Simulation summary

Within RPBE on rescaled r2SCAN geometries (VASP), Sc on Ag's site at the intrinsic stacking fault on (111) in Ag in Fm-3m (remark: not checked against measurements) is found to have an E_seg at the site nearest the fault plane, negative for binding of 0.005 eV and an E_seg at the most stable site near the fault, negative for binding of -0.002 eV.
Within RPBE on r2SCAN geometries, Pd substituting for Ru at the (10-12) coherent twin boundary in Ru in #194 (remark: not checked against measurements) is found to have a ΔE_seg (smaller-volume site in the fault plane, negative = segregation favored) of 0.081 eV and an E_seg at the most stable site near the fault, negative for binding of -0.282 eV.
Within HSE06 on r2SCAN geometries, Ge_In at the (110) APB in InP in #216 (after in-plane rigid-body translation from the ideal configuration, in the +1 charge state) (remark: not checked against measurements; the reference site may not be converged) is found to have an E_seg at the site nearest the fault plane, negative for binding of -0.436 eV.
Within rev-vdW-DF2, one sulfur atom incorporated on the silicon sublattice in the outermost plane of the silicon-terminated (011) face of IrSi (axis convention b < a < c) (remark: this method missed its lab check on pure metals; reference state: a whole plane shifted sideways, so it may depend on the slab's size) is found to have an E_seg (vs. equivalent site 4.5 Å deep, negative when this site is preferred) of -1.53 eV.